Calculated properties

| Compound | Space group | Theory | Result | experimental value |
|---|---|---|---|---|
| Ra4PBr4 | C2/m | r2SCAN+rVV10 | formation energy per atom -1.9 eV per atom | - |
| Ca3Ir2Ge3 | Cmcm | r2SCAN | atomic volume 21 Å³ per atom | - |
| Mg3Pd | Pnma | r2SCAN | (ρλ)_max (worst transport axis) 15.3 ×10⁻¹⁶ Ω m² | - |
| SrAu2Zn9 | I41/amd | r2SCAN | Bader volume averaged over Sr sites 18.8 Å3; Bader volume averaged over Au sites 22.5 Å3; Bader volume averaged over Zn sites 15.2 Å3 | - |
| Y2ZnCrO6 | P-1 | r2SCAN+U | formation energy per atom -2.9 eV per atom | - |
| BaNi2As2 | C2/c | r2SCAN | Bader volume averaged over Ba sites 25.9 Å3; Bader volume averaged over Ni sites 14.1 Å3; Bader volume averaged over As sites 22.8 Å3 | - |
| La2Ir4AgGe3 | P-4m2 | r2SCAN | ratio of absorption cross-section to particle volume for a small sphere suspended in water at wavelengths of 400 to 700 nm 14 μm²/μm³; ratio of absorption cross-section to particle volume for a small sphere suspended in water at wavelengths of 700 to 1350 nm 4.6 μm²/μm³ | - |
| RbMnInI4 | P21/m | r2SCAN+U+rVV10 | unsigned quadrupole coupling constant (QCC) of Mn 11.1 MHz; highest nuclear quadrupole resonance frequency of manganese 3.15 MHz; EFG tensor eigenvalue V_zz for In -1.67 ×10²¹ V/m²; η of the EFG at In 0.54; unsigned quadrupole coupling constant (QCC) of In 31.1 MHz; highest nuclear quadrupole resonance frequency of indium 5.05 MHz | - |
| CoPt2Zn | P4/mmm | r2SCAN | stiffness matrix element C11 375 GPa; stiffness matrix element C12 102 GPa; stiffness matrix element C13 167 GPa; stiffness matrix element C33 277 GPa; stiffness matrix element C44 97.5 GPa; stiffness matrix element C66 61.1 GPa | - |
| TiTcPtAl | F-43m | r2SCAN | splitting of the top two valence bands 0.00 eV | - |
| Zr3O3N2 | Cm | r2SCAN+SOC | r2SCAN-calculated gap including spin-orbit effects 3.07 eV | - |
| KCaTmBr6 | P-31c | r2SCAN+rVV10 | Bader volume averaged over K sites 22.2 Å3; Bader volume averaged over Ca sites 13.7 Å3; Bader volume averaged over Tm sites 14.6 Å3; Bader volume averaged over Br sites 42.7 Å3 | - |
| Zr8Fe3Cu | C222 | r2SCAN | Zr 4d contribution to N(E_F) in states per eV per Zr atom 1.05; Fe 3d contribution to N(E_F) in states per eV per Fe atom 0.94; Cu 3d contribution to N(E_F) in states per eV per Cu atom 0.13 | - |
| ScHfGaGe3 | Amm2 | r2SCAN | average partial charge on scandium by Bader partitioning 1.48 e; average partial charge on hafnium by Bader partitioning 1.46 e; average partial charge on gallium by Bader partitioning -0.24 e; average partial charge on germanium by Bader partitioning -0.90 e | - |
| nickel sulfate | Pnma | r2SCAN+U | Neel temperature 21 K; mean-field ordering temperature 27 K; Curie-Weiss temperature θ_CW -30 K; bandwidth of spin-wave excitations 7.5 meV; speed of the fastest magnons 4.3 km/s; lowest magnon velocity 3.4 km/s | NiSO4 (CrVO4 type, Cmcm): Néel temperature = 37 K; NiSO4 (orthorhombic, Cmcm): Curie-Weiss temperature = -82 K |
| Tl2PbCu2Br6 | C2/m | r2SCAN+rVV10 | Cu 3d electron count per atom (filled states) 9.8; DOS-weighted average of E − E_VBM over occupied Cu 3d states -1.00 eV; Br 4p electron count per atom (filled states) 5.4; DOS-weighted average of E − E_VBM over occupied Br 4p states -3.03 eV | - |